First-principles data

TiSe2 (space group P6_3mc), +0.8% equibiaxial strain in (0001) | HSE06+D3(BJ) (remark: without LO-TO splitting) | highest Γ-point phonon frequency: 346 cm-1
Ni2CoGa (space group F-43m) | DFT-r2SCAN (remark: without LO-TO splitting) | highest Γ-point phonon frequency: 267 cm-1